[HSE06] Ga2RuSc4Mg in R-3m, neutral Sc vacancy (14-fold site), relative to the pure elements, supercell of 32 atoms (remark: doubtful: it includes the strain energy of another functional's geometry): energy of formation = 2.8 eV
[LDA] Rb2IrO2F4 in C2/m, (110) surface, 10.3 Å film: net spin moment = 0.1 μB per atom
[PBEsol] Ni9Sn2Sb in I4/mmm, neutral Ni vacancy (site 3 of 4), 48-atom cell, from the pure elements: energy of formation = 0.6 eV
[vdW-DF3-opt1] CoBaSi2(100) surface in Pmmn, thickness t = 7.7 Å: density of states N(E) averaged over approximately EF ± 0.2 eV = 0.879 states/eV per atom
[r²SCAN] In4P3Sb in Pmm2, neutral P vacancy (site 2 of 2), relative to the pure elements, supercell of 32 atoms: energy of formation = 2.7 eV
[optPBE-vdW] Ti2Mg2BaO7 in Cmm2 (remark: doubtful): harmonic mean of the directional hole effective masses = 1.571 m0
[PET-MAD-S 1.6 (machine-learned potential)] weissbergite (TlSbS2) in P-1, (100) face, thickness t = 8.6 Å: γ_surf = 0.3 J/m2
[LDA] α-PbO2-type SnO2(110) surface in Pbcn, thickness t = 11.0 Å: ionization potential (IP) = 7.5 eV; vs measured: SnO2 (P42/mnm): ionisation energy 7.9 eV (valence band maximum relative to vacuum)